Computed values

DFT-r2SCAN predicts that Li5CoNi2Si4 (space group P-3m1) has a volumetric mass density of 3.75 g cm⁻³, a formation energy with respect to competing phases of 124 meV/atom, a cohesive energy of 3.66 eV/atom and a total DOS at the Fermi energy of 0.29 per eV per atom.
DFT-r2SCAN gives Cu3SiTe3 (space group R-3) a volumetric mass density of 5.92 g cm⁻³ and a cohesive energy of 3.34 eV/atom.
DFT-r2SCAN gives Rh5Cu2Ga3 (space group R-3m) a volumetric mass density of 10.74 g cm⁻³, a cohesive energy of 4.85 eV/atom and a total DOS at the Fermi energy of 0.533 per eV per atom.
r2SCAN+rVV10 gives Zn(OH)2 (space group Cmc21) a volumetric mass density of 3.82 g cm⁻³ and a cohesive energy of 3.68 eV/atom. Experiment gives Zn(OH)2 (ε, P212121) a density of 3.05 g/cm³.
DFT-r2SCAN predicts that MnFeO3 (space group I4/m) has a volumetric mass density of 4.30 g cm⁻³, a cohesive energy of 5.01 eV/atom and a total DOS at the Fermi energy of 0.259 per eV per atom. When MnFeO3 (bixbyite, Ia-3) is measured, the density is 4.945 g/cm³.
r2SCAN+rVV10 predicts that NaBiNi2O6 (space group P312) has a volumetric mass density of 5.70 g cm⁻³, a formation energy with respect to competing phases of 112 meV/atom and a cohesive energy of 4.20 eV/atom.
r2SCAN+rVV10 gives BaMnSb2 (space group Imm2) a volumetric mass density of 5.92 g cm⁻³, a formation energy with respect to competing phases of -22 meV/atom and a cohesive energy of 3.64 eV/atom.
r2SCAN+rVV10 predicts that ordered Ta0.5Nb0.5SCl3 (space group Cc) has a volumetric mass density of 3.74 g cm⁻³, a formation energy with respect to competing phases of 75 meV/atom and a cohesive energy of 4.34 eV/atom.
r2SCAN+U gives MnSn2F6 (space group P4_2/m) a volumetric mass density of 3.30 g cm⁻³ and a formation energy with respect to competing phases of 67 meV/atom.
DFT-PBE predicts that NaI (space group P63/mmc) has a volumetric mass density of 2.94 g cm⁻³, a formation energy with respect to competing phases of 26 meV/atom and a cohesive energy of 2.45 eV/atom. Measurements on NaI (phase not stated) find a density of 3.667 g/cm³ (273 K, cubic) and a cohesive energy of 507 kJ/mol (sum over several changes of state).
r2SCAN+D4 gives BTeOF7 (space group P-1) a volumetric mass density of 3.49 g cm⁻³ and a formation energy with respect to competing phases of 10 meV/atom.
r2SCAN+U gives ScGaCl2F4 (space group P1) (no spin) a volumetric mass density of 3.23 g cm⁻³.
DFT-PBE predicts that alpha-CdSO4 has a volumetric mass density of 4.42 g cm⁻³, a formation energy with respect to competing phases of 10 meV/atom and a cohesive energy of 4.05 eV/atom. In the lab, it shows a density of 4.69 g/cm³ (293 K).
DFT-r2SCAN predicts that Lu2Pt6B (space group P4/mmm) has a volumetric mass density of 17.65 g cm⁻³, a formation energy with respect to competing phases of 60 meV/atom, a cohesive energy of 6.44 eV/atom and a total DOS at the Fermi energy of 0.34 per eV per atom.
r2SCAN+rVV10 predicts that YIn3Cl6 (space group P2_1/c) has a volumetric mass density of 3.69 g cm⁻³, a formation energy with respect to competing phases of 27 meV/atom and a cohesive energy of 3.69 eV/atom.
r2SCAN+U gives AgMn2F5 (space group Imm2) a volumetric mass density of 4.84 g cm⁻³ and a formation energy with respect to competing phases of 43 meV/atom.
r2SCAN+rVV10 predicts that TlAgTe (space group P2_13) has a volumetric mass density of 8.04 g cm⁻³ and a cohesive energy of 2.85 eV/atom.
DFT-PBE gives Cs2AgTaS4 (space group Fddd) a volumetric mass density of 4.14 g cm⁻³, a formation energy with respect to competing phases of 17 meV/atom and a cohesive energy of 4.13 eV/atom.
DFT-PBE predicts that Si(CN2)2 (space group P-4n2) has a volumetric mass density of 1.27 g cm⁻³ and a cohesive energy of 6.08 eV/atom.
DFT-PBE gives NiMn2O6 (space group P-31m) a volumetric mass density of 3.79 g cm⁻³, a formation energy with respect to competing phases of 31 meV/atom and a cohesive energy of 4.80 eV/atom.
r2SCAN+rVV10 gives ScCrBr6 (space group P-31c) a volumetric mass density of 4.21 g cm⁻³, a formation energy with respect to competing phases of 12 meV/atom and a cohesive energy of 3.61 eV/atom.
DFT-r2SCAN gives Sc2MnCo5B2 (space group P4/mbm) a volumetric mass density of 6.82 g cm⁻³, a formation energy with respect to competing phases of 11 meV/atom, a cohesive energy of 5.14 eV/atom and a total DOS at the Fermi energy of 0.32 per eV per atom.
r2SCAN+rVV10 predicts that K2Si5S11 (space group P1) has a volumetric mass density of 2.33 g cm⁻³ and a cohesive energy of 4.25 eV/atom.
DFT-r2SCAN predicts that ThFe2Si2 (space group I4/mmm) has a volumetric mass density of 8.08 g cm⁻³, a formation energy with respect to competing phases of -44 meV/atom, a cohesive energy of 5.46 eV/atom and a total DOS at the Fermi energy of 0.48 per eV per atom.
DFT-r2SCAN predicts that Zn2AuGaO4 (space group P3m1) has a volumetric mass density of 7.77 g cm⁻³, a cohesive energy of 3.87 eV/atom and a total DOS at the Fermi energy of 0.126 per eV per atom.
r2SCAN+rVV10 gives KMnTaCl7 (space group P4_2/mmc) a volumetric mass density of 3.53 g cm⁻³, a formation energy with respect to competing phases of 58 meV/atom and a cohesive energy of 3.94 eV/atom.
DFT-r2SCAN gives Cs3AgCl4 (space group I-43m) a volumetric mass density of 3.92 g cm⁻³, a formation energy with respect to competing phases of 50 meV/atom and a cohesive energy of 3.08 eV/atom.
DFT-r2SCAN predicts that Cs2NaMoF6 (space group Fm-3m) has a volumetric mass density of 4.81 g cm⁻³, a formation energy with respect to competing phases of -51 meV/atom and a cohesive energy of 4.28 eV/atom.
r2SCAN+U gives Ag3NiF6 (space group Pmma) a volumetric mass density of 5.79 g cm⁻³ and a formation energy with respect to competing phases of 88 meV/atom.
DFT-r2SCAN predicts that BaCaHg4P4 (space group I-4m2) has a volumetric mass density of 6.50 g cm⁻³, a formation energy with respect to competing phases of 83 meV/atom and a cohesive energy of 2.46 eV/atom.
DFT-PBE predicts that NpB6 (space group Pm-3m) has a volumetric mass density of 7.35 g cm⁻³, a formation energy with respect to competing phases of 44 meV/atom, a cohesive energy of 6.39 eV/atom and a total DOS at the Fermi energy of 0.63 per eV per atom.
DFT-r2SCAN gives KLi2VO4 (space group I-42m) a volumetric mass density of 2.80 g cm⁻³ and a cohesive energy of 4.96 eV/atom.